DFT results

We ran r2SCAN-D4/SMD//B3LYP-D4 with 12 explicit outer waters on the addition of neutral C3H4O4 to [B(OH)3] yielding [B(C3H3O4)(OH)2(H2O)] in aqueous medium (ligand, in any protonation state: malonate) (remark: not checked against measurements, and ωB97M-V/SMD's mean absolute error on binding constants is 1.8 log units) and found that its logarithm of the equilibrium constant (log_10 K) at 25 °C is -3.5. We ran ωB97M-V//ωB97X-D3(BJ) on the gas-phase dissociation IrCp(NH3)⁻ (rearranged) → Ir(NH3) + Cp⁻ (remark: not checked against measurements) and found that its ΔE of dissociation at 0 K is 1.86 eV. When the Ni vacancy on Ni/Si-terminated fluorite NiSi2(110) (ideal cut) is calculated with PBEsol + transition-state theory with r2SCAN vibrations (remark: the same calculation in r2SCAN missed its lab check on pure metals' adatoms; its lowest form is Si vacancy plus Si on Ni's site; a lower path may exist; this ideal face wouldn't be stable in equilibrium), the log10 of the defect diffusion coefficient along [-110] in cm²/s at 300 °C is -13.1. We ran B3LYP-D4/C-PCM on the third transition state in the aqueous cleavage of the Si-Ge bond of Si(OSiH3)2(GeH3)-GeH3 (a cluster model of SiGe under its native oxide) by OH⁻ (3 further explicit waters, etchant at 1 mol/L, associative path; at this point: H transfer) and found that its interatomic distance r(Si-Ge) for the bond to the departing group is 4.051 angstrom and its magnitude of the imaginary vibrational frequency is 1320 cm⁻¹. When one Ne atom in amorphous Si2N2O (at one cell's bottleneck, in a ring of 7 Si, 6 N and 1 O atoms, centred 1.86 Å from the nearest atom of the undisturbed glass, closest contact Ne to O 2.14 Å) is calculated with r2SCAN+rVV10 (remark: not checked against measurements; a learned potential made the glass), the percolation barrier for permeation through the glass, measured from the free gas is 1.74 eV, the ETS − E_min for diffusion (TS: highest point of the easiest path through the glass, min: lowest-energy site) is 1.68 eV and the zero-point energy correction to the permeation barrier is 0.04 eV. When a Cl atom (bonded to B; one of 3 alike) of intact adsorbed BCl3 on Si(100)-(2×1), with one OH and one H on each dimer, and every OH on the same side of the row (coverage 0.85 per nm²) is calculated with r2SCAN on r2SCAN+rVV10 geometries (remark: at best metastable, as a reacted form is lower), the Bader charge on Cl in the ground state is -0.72 e, the Bader charge on Cl in the core-hole state, including the charge of the hole is 0.01 e, the screening electrons gained by the adsorbate with the core hole (Bader count, which overstates charge transfer) is 0.12 and the initial-state Cl 2p3/2 CLS range over like atoms (max − min) is 0.21 eV. We ran HSE06 on Li on Si's site in 4H-SiC (P63mc) (on the 2a site with 4 C neighbours at a mean 1.88 Å) (remark: a charge may not be stable; the host's gap may be too narrow) and found that its (+1/0) thermodynamic transition level above the valence band edge is 0.25 eV, its (+1/0) thermodynamic transition level below the conduction band edge is 2.89 eV, its (0/-1) thermodynamic transition level above the valence band edge is 1.11 eV, its (0/-1) thermodynamic transition level below the conduction band edge is 2.03 eV, its (-1/-2) thermodynamic transition level above the valence band edge is 1.50 eV and its (-1/-2) thermodynamic transition level below the conduction band edge is 1.64 eV. When a regular Si-Si bond near the interface of SiO2 on relaxed Si0.25Ge0.75(001) (0.7 Å into the Si0.25Ge0.75 from interface 2, total charge 0, reaction: Si-Si + H2 → Si-H + H-Si) is calculated with r2SCAN+rVV10 + transition-state theory with a kT/h prefactor (remark: one path at one site in one model; a route with other bond changes is lower; not checked against measurements), the base-10 logarithm of the zero-point-corrected forward rate in s⁻¹ at 125 °C is -6.0, the base-10 logarithm of the zero-point-corrected forward rate in s⁻¹ at 400 °C is 2.0, the base-10 logarithm of the reverse rate constant (s⁻¹) including zero-point energy at 125 °C is -10.7 and the base-10 logarithm of the reverse rate constant (s⁻¹) including zero-point energy at 400 °C is -0.8. We ran PBEsol on Ge replacing In in rhombohedral ZnInGaO4 (R3m) (ordered model, charge +1) (remark: its small supercell probably lowers the symmetry) and found that its distance between Ge and its 2 nearest O neighbours is 1.97 angstrom, its harmonic germanium–oxygen stretch constant for the 2 closest oxygen atoms is 3.6 eV/Å², its Ge–O distance (3rd to 5th nearest O atoms) is 1.98 angstrom, its spring constant for stretching between germanium and the 3rd to 5th closest oxygen atoms is 3.2 eV/Å², its interatomic distance r(Ge–O) to the 6th closest O atom is 1.99 angstrom and its bond-stretching force constant k between Ge and its 6th closest O atom is 2.5 eV/Å². When orthorhombic LaTe3 (Cmcm) (r2SCAN structure, axes a < c < b) is calculated with PBEsol + Boltzmann transport with a constant relaxation time (remark: the same calculation in r2SCAN missed its lab check on Hall coefficients for a constant mean free path; without dispersion, so weakly bound layers or chains may lie too far apart; may not be converged; so anisotropic that a polycrystal's value can lie far from the mean; numerically unsure, as it hardly conducts in one direction), the ordinary RH (B ∥ a, B → 0, 295 K) is -3.53 ×10⁻¹⁰ m³/C, the ordinary low-field Hall coefficient RH for B ∥ b at 295 K (negative for electrons) is 0.471 ×10⁻¹⁰ m³/C, the ordinary weak-field Hall coefficient at 295 K with the field along the c axis (negative for electron-like carriers) is -4.64 ×10⁻¹⁰ m³/C and the directionally averaged low-field Hall coefficient R0 at T = 295 K is -2.57 ×10⁻¹⁰ m³/C. When Cl on O's site (2.0 Å into the amorphous SiO2 from the electrode's outer plane; nearest its centre are Cl at 0.0 Å, Mo at 2.4 Å and Mo at 2.6 Å) in a stack of amorphous SiO2 between Mo(110) electrodes with 1.8 more O per nm² is calculated with PBEsol on r2SCAN geometries (remark: atoms' shifts narrowly missed their lab check; one small model of the interface; the stack has a lower, rebuilt form; includes a wider rearrangement of the stack; atoms move off their sites), the change in initial-state Si 2p binding energy caused by the defect at one atom 3.5 Å from its centre is -0.06 eV, the initial-state O 1s BE shift due to the defect for the atom with the lower of 2 distinct values 3.6 Å from its center is -0.49 eV, the mean defect-induced chemical shift of the oxygen 1s binding energy (initial state, 2 atoms, higher-valued of 2 environments at 3.6 Å from the defect centre) is 0.05 eV, the change in initial-state O 1s binding energy caused by the defect at one atom 3.7 Å from its centre is 0.05 eV, the change in initial-state Mo 3d binding energy caused by the defect at one atom 3.7 Å from its centre is -0.07 eV and the mean initial-state O 1s core-level shift (CLS) in binding energy due to the defect for 2 atoms at 3.8 Å from its centre is 0.20 eV. When interstitial H in anatase TiO2 (I41/amd) (charge +1, Cs symmetry, local vibrational mode: the 2nd highest of 2, a bend or wag of H across its bond to O) is calculated with r²SCAN (remark: may lie within the host's longitudinal optical band), the harmonic vibrational wavenumber is 937 cm⁻¹ and the harmonic vibrational frequency with ¹⁸O substituted for ¹⁶O at an O site 0.98 Å from the defect H atom is 934 cm⁻¹. When CH2CHCCH* + O* -> CHCHCCH* + OH* on Mo (110) is calculated with optB88-vdW//rev-vdW-DF2 (remark: the same calculation in rev-vdW-DF2 missed its lab check), the activation energy relative to the separately adsorbed reactants is 1.47 eV. When gaseous Ir(SiH3)(CO) (name: carbonyl(silyl)iridium) is calculated with ωB97M-V//ωB97X-D3(BJ), the multiplicity of the electronic ground state is 1. When a C atom (in C9H24NO3Si, which has no bond to the surface; bonded to 3 H and C; one of 3 alike) of reacted (3-aminopropyl)triethoxysilane (turned into C9H24NO3Si (with H from the slab, with no bond to the surface)) on Ru(0001) with one fcc-bound H atom per top-layer Ru atom (coverage 0.63 per nm²) is calculated with PBEsol ΔSCF on r2SCAN+rVV10 geometries (remark: its lab check passed, but had no case like this; other products may be lower; the hole is probably overscreened in this small cell), the C 1s core-level binding energy relative to EF (calibrated against one experimental peak) is 285.22 eV. We ran r2SCAN+rVV10 on an S atom (in C2H5S; bonded to C, and to 2 Si of the surface) of reacted EtSH (split into C2H5S (on Si) and H (on Si)) on bare NiSi(010), in the setting Pnma, whose b is the shortest axis (coverage 0.89 per nm²) (remark: the thin slab distorts; the surface is metastable, as it has a lower form; other products may be lower) and found that its S–C bond length is 1.83 angstrom, its shortest adsorbate–surface S–Si distance is 2.30 angstrom, its largest S(adsorbate)–Si(surface) bond distance is 2.32 angstrom and its vertical offset Δz from the highest non-H atom of the pre-adsorption surface is 1.6 angstrom. When the third transition state in the aqueous cleavage of the Zr-O bond of Zr(OH)3-OSi(OH)3 (a cluster model of a silicate of Zr) by HF2⁻ (3 further explicit waters, etchant at 1 mol/L, a path on which the metal first binds the new group; at this point: 2 H transfers) is calculated with ωB97M-V/SMD//B3LYP-D4, the Zr(central)–O(leaving) Wiberg index is 0.36, the intrinsic atomic orbital partial charge on the central zirconium atom is 1.77 e and the q_IAO(leaving O) is -0.95 e. When the polar Pca2₁ phase of Hf0.5Zr0.5O2 with 6.25 cat.% Ce ((111) film at -1% biaxial strain, one quasi-random Hf15Zr15Ce2O64 cell, uniform polarization reversal through the tetragonal structure) is calculated with LDA (remark: not checked against measurements), the transition-state energy for polarization switching, relative to the initial polar state is 47.8 meV per formula unit, the end-point energy difference of the switching path (final minus initial) at fixed dopant arrangement is 6.1 meV per formula unit and the Psp (half the switching charge along c) is 55.7 μC cm⁻². When a Zn atom (bonded to 4 O; 3.78 Å from the defect) at interstitial H (charge +1; as a hydroxyl; nearest metals Zn at 2.4 Å, Zn at 2.5 Å, In at 2.5 Å, Zn at 2.5 Å and Ga at 2.6 Å) in amorphous mixed oxide of indium, gallium and zinc in the atomic proportions 5:1:6 is calculated with HSE06 on r2SCAN geometries (remark: such values missed their lab check; a learned potential made the glass), the C_Q (e²qQ/h) of ⁶⁷Zn is -17.5 MHz. We ran HSE06-D3(BJ)//r2SCAN+rVV10 on the ligand transfer F* + SOCl2 → Cl* + SOFCl, which hands Cl to a top In atom (originally bonded to 3 O and 3 F) on fluorinated bixbyite In2O3(111), F areal density 3.4 × 10¹⁴ cm⁻² (1.78 nm² cell) (remark: not checked against measurements; the product has a lower form) and found that its ΔEr from isolated reactants to desorbed products is 0.85 eV and its desorption energy (E_des) of the gas-phase product is 0.67 eV. When an O vacancy in amorphous In-Ga-Zn oxide (In:Ga:Zn = 4:2:3) (mean over sites) is calculated with HSE06 (relaxed in HSE06) + transition-state theory with r2SCAN prefactors (remark: a learned potential made the glass; not checked against measurements), the log10(rate/s⁻¹) at T = 100 °C, vacancy migration by the lowest-barrier single hop, charge +2 is 5.0, the log10(rate/s⁻¹) at T = 250 °C, vacancy migration by the lowest-barrier single hop, charge +2 is 7.4 and the log10(rate/s⁻¹) at T = 400 °C, vacancy migration by the lowest-barrier single hop, charge +2 is 8.6. We ran r2SCAN+rVV10 on H2 adsorbed on TiN(111) terminated by a complete O layer on the sites of the next N layer (coverage 1.08 per nm², intact) (remark: an idealized termination) and found that its slab deformation energy is 0.00 eV, its molecular deformation energy on adsorption is 0.00 eV, its interaction energy between the distorted adsorbate and distorted surface is -0.04 eV, its ΔEc,nl on adsorption (nonlocal dispersion term) is -0.04 eV, its ΔZPE_ads is 0.03 eV and its highest harmonic ν̃ of the adsorbate is 4411 cm⁻¹. We ran ωB97M-V/C-PCM//B3LYP-D4 on the aqueous cleavage of the Ge-H bond of GeH(GeH3)F-H (a cluster model of germanium) by OH⁻ (3 further explicit waters, etchant at 1 mol/L, associative path) (remark: this method missed its lab check; the change with temperature is unreliable; rough, as its top isn't a saddle; ωB97M-V's barriers for Ge and SiGe are far above those from measured etch rates) and found that its log10 of the pseudo-first-order Eyring rate constant per bond in s⁻¹ at 80 °C and 1 mol/L etchant is -1.9. When the ZrN(001)/Cu(111) (rock-salt/fcc) heterostructure (listed from the bottom up, matched at 8:15 surface cells, strained by up to 1.3%, close-packed rows parallel) is calculated with r²SCAN (remark: an idealized interface), the area-normalized net Bader charge of the bottom ZrN slab is 2.6 e/nm² and the Bader charge transfer per unit area, top Cu (positive when this Cu donates electrons) is -2.6 e/nm². We ran r2SCAN+rVV10 on HfCl4(ads) on bare monoclinic-phase HfO2(001) (coverage 0.95 per nm², intact) (remark: partly dissociated, with a bond stretched by over 18%; the surface is metastable, as it has a lower form; a bond of the surface opens) and found that its slab deformation energy is 2.79 eV, its molecular deformation energy on adsorption is 3.22 eV, its interaction energy between the distorted adsorbate and distorted surface is -10.40 eV, its ΔEc,nl on adsorption (nonlocal dispersion term) is -0.67 eV, its ΔZPE_ads is 0.04 eV and its highest harmonic ν̃ of the adsorbate is 372 cm⁻¹. We ran HSE06-D3(BJ)//r2SCAN+rVV10 on the reaction O-H* + SiMe2(NMe2)2 → O-SiMe2(NMe2)* + HNMe2 (first ligand exchange) on α-cristobalite SiO2(101) surface with a single-silanol density of 4.9 nm⁻² (1.63 nm² cell) (remark: not checked against measurements) and found that its E_ads of the unreacted molecule (negative = bound) is -1.00 eV, its reaction energy after desorption of the gaseous product, relative to the separated reactants is -1.06 eV and its reaction energy from separated reactants to separated products, best site found is -1.36 eV. We ran HSE06 on r2SCAN+rVV10 geometries on Al in place of Hf at the 180° domain wall on (010) in polar orthorhombic (Pca21) Hf0.5Zr0.5O2 (with the tetragonal pattern reversed and the polar layers in register, which is locally Pbca, cations ordered in planes that alternate along c, at +1% biaxial strain across the polar axis, charge -1, defect at (0, 0, 0) of the non-polar parent's cell, one defect per 53 Å² of wall) (remark: not checked against measurements; uncorrected for its images' field, which can attract the wall) and found that its defect–domain-wall binding energy (positive = attractive) is 0.001 eV and its magnitude of ΔE between the domains on either side of the wall is 0.001 eV. We ran r2SCAN+rVV10 on polar o-HfO2 with 6.25% of the cations replaced by Y and 1.56% of the O sites left vacant as compensation ((111) film at -2% biaxial strain, one quasi-random Hf30Y2O63 cell, single domain, axis 1 the long one and 3 along the polarization as counted from fluorite) (remark: not checked against measurements) and found that its elastic stiffness constant C44 is 94 GPa, its elastic stiffness constant C55 is 94 GPa and its elastic stiffness constant C66 is 133 GPa. When Si replacing Nb in B-Nb2O5 (with the pure elements as reservoirs) is calculated with rev-vdW-DF2 with HSE06 band edges (remark: not checked against measurements), the formation energy with the Fermi level at midgap is 2.73 eV and the defect charge state q (EF at midgap) is -1 e. When one Hf atom on substrate-free monolayer 1H-WSe2 with one vacant W site is calculated with RPBE on r2SCAN+rVV10 geometries (remark: the same calculation in r2SCAN+rVV10 missed its lab check), the binding energy at the most stable site, relative to the free atom (positive = bound) is 11.53 eV and the energy at the global minimum site vs. adatom on the pristine sheet is -10.55 eV. When off-center C on Al's site in Al3Ir (P63/mmc) (the 2b Al site) is calculated with r²SCAN (remark: the lattice has imaginary phonons in one or more functionals; a host atom left its site as it relaxed; may depend on the cell's size), the defect relaxation volume (192-site supercell) is 0.8 Å³, the minimum interatomic distance between the defect atom and Al is 1.93 angstrom, the distance of the C defect atom from the centre of its site is 1.16 angstrom and the Bader net charge of the carbon atom forming the defect is -2.25 e. When the rubidium–cesium neutral-atom pair in isolation (lowest electronic state found, relative to the separate atoms) is calculated with scalar-relativistic r2SCAN (remark: not checked against measurements), the E_int at R = 2.4 Å is 3.578 eV, the E_int at R = 2.6 Å is 2.046 eV, the E_int at R = 2.8 Å is 1.192 eV, the E_int at R = 3 Å is 0.690 eV, the E_int at R = 3.25 Å is 0.307 eV and the E_int at R = 3.5 Å is 0.061 eV.